Calculated properties

compound; case; method; remark; result
stepped Mo(321) with one top-plane Mo atom replaced by Al; -; BEEF-vdW on rescaled rev-vdW-DF2 geometries; the same calculation in rev-vdW-DF2 missed its lab check on pure metals; "Al-for-Mo substitution energy vs. solid aluminum and molybdenum -1.41 eV; impurity segregation energy, E(this site) − E(same site type 4.0 Å deep) -0.88 eV"
one germanium atom incorporated on the titanium sublattice of C54-type TiSi2 at 1.0 Å below the silicon-terminated (111) face; axes a < b < c, Ge relaxes off the site; BEEF-vdW on rescaled rev-vdW-DF2 geometries; "the same calculation in rev-vdW-DF2 missed its lab check on pure metals; the clean surface is partly reconstructed"; "Ge-for-Ti substitution energy vs. solid germanium and titanium 2.18 eV; impurity segregation energy, E(this site) − E(same site type 4.7 Å deep) -2.21 eV"
substitutional P on one Si site 4.2 Å below the Si-terminated TaSi2(10-12) surface; -; BEEF-vdW on rescaled rev-vdW-DF2 geometries; the same calculation in rev-vdW-DF2 missed its lab check on pure metals; substitution energy of P for Si (P referenced to gas-phase PH3 minus 3/2 H2, Si to solid Si) -0.21 eV
substitutional In impurity at a lattice site 2.3 Å beneath the (111) surface of Pt; -; BEEF-vdW on rescaled rev-vdW-DF2 geometries; the same calculation in rev-vdW-DF2 missed its lab check on pure metals; "substitution energy of In for Pt (In referenced to gas-phase InH3 minus 3/2 H2, Pt to solid Pt) -3.65 eV; impurity segregation energy, E(this site) − E(same site type 4.6 Å deep) -0.24 eV"
substitutional Ga on one Si site 4.5 Å below the Si-terminated CoSi2(111) surface; -; r2SCAN+rVV10 on rescaled rev-vdW-DF2 geometries; "the same calculation in rev-vdW-DF2 missed its lab check on pure metals; the thin clean slab is slightly more stable with its upper planes slid"; "substitution energy of Ga for Si (Ga referenced to gas-phase GaH3 minus 3/2 H2, Si to solid Si) -0.82 eV; impurity segregation energy, E(this site) − E(same site type 6.1 Å deep) 0.00 eV"
substitutional Ga on one Al site 5.3 Å below the Al-terminated Al3Ta(110) surface; -; BEEF-vdW on rescaled rev-vdW-DF2 geometries; the same calculation in rev-vdW-DF2 missed its lab check on pure metals; substitution energy of Ga for Al (Ga referenced to gas-phase GaH3 minus 3/2 H2, Al to solid Al) -1.08 eV
substitutional Br at a lattice site 2.3 Å below the stepped Ru(10-15) surface; -; BEEF-vdW on rescaled rev-vdW-DF2 geometries; "the same calculation in rev-vdW-DF2 missed its lab check on pure metals; metastable, as the impurity lies over 1 eV lower away from the site"; "E_f(Br_Ru) vs. HBr(g) − 0.5 H2(g) and solid Ru 4.09 eV; impurity segregation energy, E(this site) − E(same site type 3.9 Å deep) -0.19 eV"
Ti substituting for one Rh atom at a depth of 4.3 Å in Al/Rh-terminated RhAl(110); -; RPBE on rescaled rev-vdW-DF2 geometries; the same calculation in rev-vdW-DF2 missed its lab check on pure metals; Ti-for-Rh substitution energy vs. solid titanium and rhodium 2.32 eV